| crystal | space group | theory | result |
|---|---|---|---|
| niobium manganese germanide NbMnGe | #189 | r2SCAN meta-GGA | shear modulus 90 GPa; Young's modulus 226 GPa |
| Li2CrSe2Br | R-3m | r2SCAN+rVV10 | density 4.51 g/cm³; energy above competing phases 7 meV/atom; cohesive energy 3.63 eV/atom |